DFT results

Task: estimate the r2SCAN+rVV10 result for Ga2GeSe [I-42d, No. 122].
Answer: formation energy -0.34 eV/atom

Q: What does r2SCAN+rVV10 give for RbSbS3 [P2_1, No. 4]?
A: The formation energy is -0.66 eV/atom.